[r2SCAN] p(2×2)-reconstructed Si(100) (initially bare, buckled dimers) after an uptake of 13.5 F atoms nm⁻², one impact of a neutral 50 eV Ar atom, incident at 75° from the normal, on a line that passes 1.42 Å from F 0.9 Å above the top and 1.69 Å from F 0.3 Å above the top, slab at 0 K, at the moment of the greatest force on the projectile (remark: not checked against measurements; one trajectory, not a mean): potential energy change ΔE_pot from the resting slab and far-off projectile = 4.16 eV
[PBEsol on r²SCAN geometries] bare Pt(111), one impact of a neutral 6.8 eV Xe atom, incident at 30° from the normal, on a line that passes 0.61 Å from Pt at the top and 0.42 Å from Pt 2.3 Å below the top, slab at 0 K, at the moment of the greatest force on the projectile (remark: not checked against measurements; one trajectory, not a mean): potential energy change ΔE_pot from the resting slab and far-off projectile = 3.66 eV